Computed values

The (10-10) surface of PtTe (P63/mmc) (14.6 Å film) was studied in GGA-PBEsol, where its surface formation energy equals 0.52 J/m2.
CoFe2Mn (Pmm2) was studied in PET-OMat-S (machine-learned potential), where its ΔH_f equals 0.02 eV atom⁻¹.